HSE06 on r²SCAN geometries gives a Ga atom (bonded to 4 O at 1.80 to 1.86 Å) in amorphous In-Ga-Zn oxide (In:Ga:Zn = 4:2:3) (defect-free, quenched sample 5) (remark: such values missed their lab check; a learned potential made the glass) a C_Q (e²qQ/h) of ⁷¹Ga of 10.4 MHz.